We ran r2SCAN+rVV10 on Ba₃MgTe₂S₃(20-21) in P6₃/m (remark: perhaps lowered by a distortion) and found that its surface energy γ is 0.48 J/m2. We ran r2SCAN+U on Pb₂WO₅ in C2/m and found that its volume is 17.6 Å3/atom.